## NaCuZrTe3 (space group Pnma), (001) surface, 10.8 Å film
HISS results
calculated smallest valence-to-conduction band gap at the same k-point: 1.167 eV

## HgTe (space group F-43m), P substituting for Te, 1 in 16
PET-MAD-S 1.6 (machine-learned potential) results
substitution energy: 1.07 eV

## Cd3ZnS2Te2 (space group Pm), As substitutional on S (next to 4 Cd), 1 in 8
PET-MAD-S 1.6 (machine-learned potential) results
substitution energy: 1.73 eV

## FeB-type titanium monosilicide (space group Pnma), Pt substitutional on Si, 1 in 16
HSE03+SOC results
electronic density of states near the Fermi level (within about 0.4 eV): 0.402 states/eV per atom

## La5Pd5Zn2 (space group C2/m), neutral La vacancy (10-fold site), 36-atom cell
HSE06 hybrid DFT results
electronic density of states near the Fermi level (within about 0.4 eV): 0.563 states/eV per atom

## MgPd2Cu (space group P4/mmm), neutral Pd vacancy, 32-atom cell
r2SCAN meta-GGA results
electronic density of states near the Fermi level (within about 0.4 eV): 0.261 states/eV per atom

## Ti2Zn5Si (space group Pbam), (100) surface, 5.5 Å film
DFT (PBEsol) results
E_vac − E_F: 3.77 eV

## Ti2Co3Al2 (space group R3m)
r2SCAN meta-GGA results
unit cell dimension a: 2.772 Å
unit-cell parameter c: 42.61 Å
ρ_calc: 5.738 g/cc
average nearest-neighbor distance ⟨d_NN⟩: 2.530 Å
min. internuclear distance: 2.508 Å

## Al3AsSb2 (space group P6_3mc), (10-10) surface plane, 11.0 Å film
DFT-LDA results
calculated E_gap: 0.69 eV

## Y3PdCu2 (space group P4/mmm), (110) surface plane, 7.3 Å film
DFT (PBEsol) results
E_vac − E_F: 3.29 eV

## ordered Mg0.8Zn0.2In (space group P4/mmm), (101) surface plane, 9.4 Å film
HISS results
E_vac − E_F: 3.93 eV

## Pt4In, thin film exposing the (100) face, about 9 Å thick ({310} on the underlying cubic axes), with Ir for the outermost Pt
HSE06 hybrid DFT results
E_vac − E_F: 4.86 eV

## W2Mo13 (space group P-1), (110) surface plane, 8.4 Å film
vdW-DF3-opt2 results
remark: doubtful: it includes the strain energy of another functional's geometry
surface energy γ: 3.60 J/m^2

## Ta2Si (ditantalum silicide) (space group I4/mcm), Rh substitutional on Si, 1 in 8
HSE06 hybrid DFT results
electronic density of states near the Fermi level (within about 0.4 eV): 0.422 states/eV per atom

## Ta2NbGa2 (space group P4/mbm), (100) surface plane, 13.7 Å film
WC results
calculated E_gap: 0.00 eV

## ordered LaIn0.5Ga0.5 (space group Fm-3m), (110) surface plane, 13.5 Å film
DFT (PBEsol) results
electronic density of states near the Fermi level (within about 0.2 eV): 0.836 states/eV per atom

## In3Al2P3Sb2 (space group Cm), (010) surface plane, 6.3 Å film
r2SCAN meta-GGA results
IP: 5.36 eV

## LiTbSe2 (space group R-3m), (11-20) surface plane, 6.0 Å film
DFT (PBEsol) results
surface energy γ: 0.92 J/m^2

## Fe2TlS3 (space group Cmcm)
r2SCAN meta-GGA results
electronic density of states near the Fermi level (within about 0.4 eV): 0.589 states/eV per atom

## Au2Ag (space group I4_1/amd), neutral native Au interstitial, 24-atom cell
r2SCAN+SOC results
electronic density of states near the Fermi level (within about 0.4 eV): 0.274 states/eV per atom

## Y8Ni (space group P-62m)
PET-OMat-S (machine-learned potential) results
elastic stiffness coefficient c44: 23.52 GPa
isotropic Poisson ratio (VRH): 0.277

## LuPtSn (space group P-62m), (10-10) surface plane, 19.1 Å film
r2SCAN meta-GGA results
average nearest-neighbor distance ⟨d_NN⟩: 2.804 Å
slab thickness d between the centres of the outermost atoms: 17.59 Å
min. internuclear distance: 2.695 Å

## Sc3NbO (space group R-3m), Bi substitutional on Nb, 1 in 7
HSE06 hybrid DFT results
substitution energy: -3.59 eV

## Mg2PtPd (space group Cmmm), neutral Mg vacancy, 32-atom cell
HSE06 hybrid DFT results
electronic density of states near the Fermi level (within about 0.4 eV): 0.196 states/eV per atom